formula & system & functional & remark & mean bond angle at the anions that join octahedra [degrees] & largest deviation of a cell angle from 90° [degrees] \\
\hline
vacancy-containing CaTiO$_3$ perovskite (1 Ca-site and 1 O-site vacancy in 8 formula units) & lowest-energy config. found, stress = 0, SG P1, pseudocubic a ≤ b ≤ c & PBEsol & not checked against measurements; the perovskite cell's tilts and polarity may come from its cation order; functionals give different space groups & 154.5 & 1.1 \\
perovskite CaTiO3 with 4 Nd for Ca and 4 Al for Ti in 8 formula units & one quasi-random cell, stress-free, space group P1, pseudocubic axes a ≤ b ≤ c & LDA & not checked against measurements; the perovskite cell's tilts and polarity may come from its cation order & 158.3 & 0.1 \\